{"formula": "Ti(0001) (clean surface)", "case": "ordered monolayer of the phosphonic acid C10H6F17O3P (R-PO(OH)2 → RPO3H* + ½ H2, R = 1H,1H,2H,2H-perfluorodecyl), 1-molecule cell, 2.25 molecules/nm²", "xc": "rev-vdW-DF2", "remark": "not checked against measurements; r2SCAN+rVV10's magnetism here may be an artefact", "substrate work function before coating [eV]": 4.57}
{"formula": "anion-site As-doped (2.08%) layered hexagonal Al0.75Sc0.25N, constrained flat", "case": "fully relaxed, single Al36Sc12N47As SQS", "xc": "GGA-PBEsol", "remark": "not checked against measurements", "a-axis lattice parameter [Å]": 3.412, "unit-cell dimension along the c axis [Å]": 4.302}
{"formula": "TaSi2", "sg": "P6222", "case": "interstitial S, most stable site, S takes a site of Si and pushes that atom out, S next to 3 Si and 4 Ta, host Si displaced off the lattice sites, S taken from H2S with release of H2", "xc": "r²SCAN", "remark": "not checked against measurements", "solution energy E_sol excluding zero-point energy [eV]": 5.44, "solution energy E_sol including zero-point energy [eV]": 5.37}
{"formula": "HfZrO4", "sg": "Pc", "case": "Sc on Hf's site next to a vacancy of O, on the O site with 2 Hf + 2 Zr neighbours at a mean 2.19 Å, net spin 1 μB at charge -2 and 0 μB at charge -3, in a metastable form at charge -3", "xc": "r²SCAN", "remark": "the pair isn't bound at some charges; one charge would lose its carrier to a band; such values missed their lab check", "Franck–Condon relaxation energy in charge state -2 after a vertical transition from charge state -3 [eV]": 0.62, "electron–phonon coupling strength (Huang–Rhys factor) in charge state -2, from the geometry of charge state -3": 15, "effective phonon frequency ħΩ for charge state -2 in the -2/-3 configuration coordinate diagram [meV]": 30, "effective phonon frequency ħΩ for charge state -3 in the -2/-3 configuration coordinate diagram [meV]": 27}